First-principles data

HgGa2Se2 (R-3m)
functional: rev-vdW-DF2
formation enthalpy: -0.4 eV atom⁻¹

Co6AlGe (P4/mmm)
functional: DFT-PBEsol
formation enthalpy: -0.2 eV atom⁻¹

HfZnAl (Imma)
functional: DFT-r2SCAN
formation enthalpy: -0.4 eV atom⁻¹

LaMgGa3 (I-4m2), no spin
functional: r2SCAN+rVV10
formation enthalpy: -0.6 eV atom⁻¹

Y2GaP (Cmcm, No. 63)
functional: DFT-r2SCAN
formation enthalpy: -1.3 eV atom⁻¹

YRh2Si2 (I4/mmm, No. 139)
functional: DFT-r2SCAN
formation enthalpy: -1.2 eV atom⁻¹

SrGeSe2 (P21/c, No. 14)
functional: HSE06+D3
formation enthalpy: -1.3 eV atom⁻¹

HfZn (Pm-3m, No. 221)
functional: DFT-r2SCAN
formation enthalpy: -0.2 eV atom⁻¹

Bi2Te2O5(TeO3)2 (P21/c, No. 14)
functional: DFT-HSE06
formation enthalpy: -1.0 eV atom⁻¹

SrSb2 (P21/m, No. 11)
functional: r2SCAN+rVV10
formation enthalpy: -0.8 eV atom⁻¹

AgCuCdSnSe4 (I-4, No. 82)
functional: r2SCAN+rVV10
formation enthalpy: -0.4 eV atom⁻¹

ordered TiGe0.75Si0.25 (P21/m, No. 11)
functional: DFT-r2SCAN
formation enthalpy: -0.7 eV atom⁻¹